Simulation summary

According to hybrid DFT (HSE06), MnAgSe2 (No. 160) has a calculated band gap in one spin channel of 2.30 eV. According to DFT (r2SCAN), ZnIr2Ba (No. 160) has a shortest Ir–Ir distance of 2.55 Å, a nearest-neighbour Ir–Zn distance of 2.59 Å and a nearest-neighbour Ba–Zn distance of 3.09 Å. According to DFT (r2SCAN), Ca3Cu6Al2 (Im-3m) has a mean atomic volume of 18 Å³ per atom. At the DFT (r2SCAN) level, Rh7Sr3P2 (No. 166) shows an elastic constant C11 of 171 GPa, an elastic constant C12 of 51.6 GPa, an elastic constant C13 of 80.4 GPa, an elastic constant C33 of 218 GPa, an elastic constant C44 of 37.0 GPa and an elastic constant C14 of 5.7 GPa.